Task: estimate the r2SCAN result for CoIr6Pt (C2/m).
Answer: G 188 GPa, Young's modulus (Y) 475 GPa, lateral contraction ratio ν 0.27, D<sub>calc</sub> 20.9 g cm⁻³, modulus of hydrostatic compression 337 GPa and A<sub>U</sub> 0.24

Task: estimate the r2SCAN result for intermetallic Ta<sub>2</sub>NbMo (Fm-3m).
Answer: λ<sub>dip</sub> (reflectance) 540 nm and minimum reflectance of the dip 49 %

Q: What does r2SCAN give for strontium gold zinc germanide (Sr<sub>2</sub>AuZn<sub>4</sub>Ge<sub>3</sub>) (P-4m2)?
A: The mean ε2 over 800–2500 nm (interband only, no Drude term) is 19.

Q: What does r2SCAN give for intermetallic Y<sub>4</sub>NiRu<sub>2</sub> (R-3m)?
A: The mean Bader basin volume V<sub>Bader</sub> of Y is 16.9 Å3, the mean Bader basin volume V<sub>Bader</sub> of Ni is 20.2 Å3 and the mean Bader basin volume V<sub>Bader</sub> of Ru is 33.0 Å3.